DFT results

a-Si3N4 with 4.3 NH2/nm² and 4.3 NH/nm², H2 adsorbed on a full inhibitor layer of 1,2,4-triazole (bound by triazole + NH2* → C2H2N3* + NH3; 3.4 per nm²), 1.16 nm² surface unit cell
functional: ωB97M-V//r2SCAN+rVV10
remark: r2SCAN+rVV10 missed its lab check on layers' densities and losses; one patch of a glass that a learned potential made; the slab has a lower form
ΔE_ads for the molecularly adsorbed state (negative = stable): -0.14 eV

A15 Mo3Al in Pm-3n, (111) top surface, current in that plane and perpendicular to [10-1], single crystal with fully diffuse surfaces
functional: r2SCAN + a Boltzmann size-effect model
remark: not checked against measurements; its bulk resistivity comes from a calculation that missed its lab check
line resistivity at 295 K (5 nm CD, aspect ratio 1): 47.3 micro-ohm cm
line resistivity at 295 K (10 nm CD, aspect ratio 1): 33.8 micro-ohm cm
line resistivity at 295 K (20 nm CD, aspect ratio 1): 27.1 micro-ohm cm

Al(acetylacetonate)(CH3)/RhAl(110) (Al/Rh-terminated), acac: acetylacetonate
functional: rev-vdW-DF2
nearest surface Rh distance from adsorbate Al: 2.51 Å
shortest Al_ads–Al_surf distance: 2.77 Å
nearest surface Rh distance from adsorbate C: 2.24 Å
nearest surface Al distance from adsorbate O: 1.87 Å
Al–C bond length in the adsorbate: 1.96 Å
longest intra-adsorbate C-C bond length: 1.52 Å

Ge, substitutional carbon, global-minimum configuration found for each charge state
functional: HSE
principal value of the isotropic elastic dipole tensor, P, for q = 0 (positive = expansive): -12.8 eV

hydroxylated (101) face of α-cristobalite SiO2 with 4.9 OH nm⁻² present as single silanols, band of the bend of OH bonded to Si (mixed with the bend of CH bonded to two C and Hf; the higher in wavenumber of 2 such; one mode per cell) at the reacting site after the step O-H* + Hf(MeCp)2Me(OMe) → O-Hf(MeCp)2(OMe)* + CH4, 1.6 nm² supercell
functional: GGA-PBEsol
remark: such values missed their lab check in r2SCAN+rVV10; the product may have lower forms
ν̃_harm: 1053 cm⁻¹

AlN, tantalum-on-aluminum substitution, defect charge +2, conc. 1E20 cm-3, w/o free-carrier scattering, directional avg.
functional: PBEsol (partly with r2SCAN force constants) + T-matrix and Boltzmann transport
remark: the same calculation in r2SCAN missed its lab check on dopants that give free carriers; the defect's scattering is probably a little low
LTC at room temperature with a 20 nm boundary MFP: 26.2 W m⁻¹ K⁻¹
LTC at room temperature with a 100 nm boundary MFP: 49.4 W m⁻¹ K⁻¹
LTC at room temperature with a 1000 nm boundary MFP: 69.0 W m⁻¹ K⁻¹

clean monoclinic ZrO2(-111), ordered monolayer of the phosphonic acid C12H27O3P (R-PO(OH)2 → RPO3H* + H*, R = dodecyl, H* on a surface anion), packing density 2.25 molecules/nm², 1 per supercell
functional: rev-vdW-DF2
remark: this kind of calculation missed its lab check; protons moved, so the layer isn't quite the equation's product
monolayer thickness (top atom of the uncoated surface to top atom of the molecules, excluding H): 8.3 Å

Si4O5N2 on Si(001), Si dangling bond (backed by three Si, a centre of the Pb family) with added S near the interface, 0.9 Å into the Si from interface 1
functional: HISS
remark: one site in one model; the site was built around H, so may be tight; a lower structure may be missing; the passivant also bonds to other atoms; a nearby site is lower; a lower state of another sort isn't counted; not checked against measurements
detachment energy of sulfur as a free atom, with the charge state staying at 0: 2.22 eV

free pair of neutral chromium and strontium atoms, lowest electronic state found, relative to the separated-atom limit
functional: scalar-relativistic PBE0
remark: not checked against measurements
two-body interaction energy at 0.25 Å separation: 9483.3 eV
two-body interaction energy at 0.3 Å separation: 6271.4 eV
two-body interaction energy at 0.35 Å separation: 4242.3 eV
two-body interaction energy at 0.4 Å separation: 2909.8 eV
two-body interaction energy at 0.45 Å separation: 2074.5 eV
two-body interaction energy at 0.5 Å separation: 1527.1 eV

low-density a-InGaZnO4 model with ρ = 5.24 g·cm⁻³, O atom (bonded to 2 Ga and 2 Zn at 1.86 to 2.27 Å), no defects, quench #7
functional: LAK on r2SCAN geometries
remark: such values missed their lab check; a learned potential made the glass
¹⁷O C_Q: 2.84 MHz

Ru(0001) with a quarter monolayer of atomic oxygen adsorbed at hcp hollows in a (2×2) arrangement, Cl atom (in ClP; bonded to P) of reacted PCl3 (split into ClP (on O and Ru) and 2 × Cl (on Ru)), θ = 0.99 nm⁻²
functional: r2SCAN on r2SCAN+rVV10 geometries
remark: other products may be lower
ground-state QTAIM charge of Cl: -0.56 e
QTAIM charge of Cl in the presence of the core hole, including the hole's charge: 0.03 e
Bader electron gain ΔN of the adsorbate in response to core ionization (overestimates the transferred charge): 0.80

BiReO4 in Cmcm, r2SCAN structure, axes a < c < b
functional: r2SCAN with spin–orbit coupling
mean Fermi velocity vF: 5.81 ×10⁵ m/s

H-covered Cu(111) at a coverage of 13.7 H atoms/nm², starting from the clean surface, reaction 1/2 H2(g) → H(surface), surface unit cell of 0.66 nm²
functional: rev-vdW-DF2//r2SCAN+rVV10
remark: r2SCAN+rVV10 missed its lab check
mean reaction energy between zero coverage and this coverage: -0.17 eV
mean reaction energy between 9.1 nm⁻² and this coverage: -0.11 eV

2H-MoS2, fluorine-on-sulfur substitution, 2H polytype, at the measured lattice, charge +1, atom: F with 3 Mo at 2.21 Å and 1 S at 2.80 Å, part of the defect
functional: r²SCAN
F Bader charge q (ground state): -0.71 e

InAs, tantalum-on-indium substitution
functional: r2SCAN+rVV10
remark: the spin is unsure
unpaired electron count at charge +2: 0.0
unpaired electron count at charge +1: 1
Ta site-projected magnetic moment inside the PAW augmentation sphere, defect charge +1: 0.62 Bohr magnetons

oxygen vacancy near the a-Al2O3/a-InGaZnO4 interface, at a depth of 1.4 Å in amorphous Al2O3 from interface 2, 3-fold coordinated by Al
functional: HSE
remark: one site in one model
M_tot (spin) for charge state +1: 1 Bohr magnetons
minimum Al–Al distance across the vacancy (q = +1): 2.72 Å
maximum on-site spin moment from Hirshfeld partitioning, on Al, charge state +1: 0.29 Bohr magnetons